Simulation summary

We ran r2SCAN on Si on C's site next to interstitial H in 4H-SiC (space group P63mc) (4H polytype, charge -1, Cs symmetry) and found that its bond length H-Si (the shortest at the defect) is 1.563 Å and its net spin moment is 0 μB.
We ran r2SCAN on interstitial H neighboring a substitutional Ge atom (H_i–Ge_Si) in diamond cubic elemental silicon (space group No. 227) (charge state -1, C_3v symmetry) and found that its bond length H-Si (at the defect, 64-site cell, one k-point) is 1.622 Å and its net spin moment is 0 μB.
When interstitial H neighboring a F atom occupying an O lattice site (H_i–F_O) in zircon-type hafnium(IV) silicate (C1 geometry, q = 0) is calculated with PBEsol at r2SCAN's lattice, the bond length H-Si (at the defect, 96-site cell, one k-point) is 1.481 Å and the bond length F-H (at the defect, 96-site cell, one k-point) is 2.041 Å.
When interstitial H next to interstitial O in zinc-blende SiGe (space group F-43m) (an ordered alloy, charge -1, Cs symmetry) is calculated with r2SCAN, the bond length H-Si (at the defect, 64-site cell, one k-point) is 1.607 Å, the bond length O-Si (at the defect, 64-site cell, one k-point) is 1.639 Å and the net spin moment is 0 μB.